At the r2SCAN meta-GGA level, tetragonal SrCoIn5 (P4/mmm, #123) shows a plasma frequency of 3.14 eV, a rms Fermi velocity of 5.04 ×10⁵ m/s, a resistivity times mean free path of 26.8 ×10⁻¹⁶ Ω m², a lowest plasma frequency of 3.12 eV, a highest plasma frequency of 3.15 eV and a resistivity times mean free path along best axis of 26.3 ×10⁻¹⁶ Ω m². At the r2SCAN meta-GGA level, monoclinic Ca4Pd4Sn3 (C2/c, #15) shows a plasma frequency of 2.65 eV, a rms Fermi velocity of 4.04 ×10⁵ m/s, a resistivity times mean free path of 30.7 ×10⁻¹⁶ Ω m², a lowest plasma frequency of 2.31 eV, a highest plasma frequency of 3.05 eV and a resistivity times mean free path along best axis of 23.4 ×10⁻¹⁶ Ω m². At the r2SCAN meta-GGA level, tetragonal PtAl4B (I41/amd, #141) shows a plasma frequency of 4.73 eV, a rms Fermi velocity of 6.36 ×10⁵ m/s, a resistivity times mean free path of 15.5 ×10⁻¹⁶ Ω m², a lowest plasma frequency of 4.46 eV, a highest plasma frequency of 5.24 eV and a resistivity times mean free path along best axis of 13.9 ×10⁻¹⁶ Ω m². At the r2SCAN meta-GGA level, rhombohedral PdPt4Se8 (R-3m, #166) shows a plasma frequency of 2.72 eV, a rms Fermi velocity of 6.50 ×10⁵ m/s, a resistivity times mean free path of 45.7 ×10⁻¹⁶ Ω m², a lowest plasma frequency of 2.23 eV, a highest plasma frequency of 2.93 eV and a resistivity times mean free path along best axis of 40.1 ×10⁻¹⁶ Ω m². At the r2SCAN meta-GGA level, orthorhombic W3Rh2Ir3 (Immm, #71) shows a plasma frequency of 5.26 eV, a rms Fermi velocity of 5.29 ×10⁵ m/s, a resistivity times mean free path of 10.5 ×10⁻¹⁶ Ω m², a lowest plasma frequency of 4.00 eV, a highest plasma frequency of 6.09 eV and a resistivity times mean free path along best axis of 7.75 ×10⁻¹⁶ Ω m². According to r2SCAN meta-GGA, orthorhombic BaIn6 (Cmcm, #63) has a plasma frequency of 3.09 eV, a rms Fermi velocity of 6.96 ×10⁵ m/s, a resistivity times mean free path of 38.0 ×10⁻¹⁶ Ω m², a lowest plasma frequency of 2.53 eV, a highest plasma frequency of 3.38 eV and a resistivity times mean free path along best axis of 32.4 ×10⁻¹⁶ Ω m². According to r2SCAN meta-GGA, Y2RhIrIn4 (Amm2) has a plasma frequency of 4.12 eV, a rms Fermi velocity of 5.05 ×10⁵ m/s, a resistivity times mean free path of 15.7 ×10⁻¹⁶ Ω m², a lowest plasma frequency of 3.89 eV, a highest plasma frequency of 4.30 eV and a resistivity times mean free path along best axis of 15.0 ×10⁻¹⁶ Ω m². According to r2SCAN meta-GGA, tetragonal BaNi2In2 (P4/nmm, #129) has a plasma frequency of 3.85 eV, a rms Fermi velocity of 4.29 ×10⁵ m/s, a resistivity times mean free path of 15.1 ×10⁻¹⁶ Ω m², a lowest plasma frequency of 2.64 eV, a highest plasma frequency of 4.32 eV and a resistivity times mean free path along best axis of 11.5 ×10⁻¹⁶ Ω m².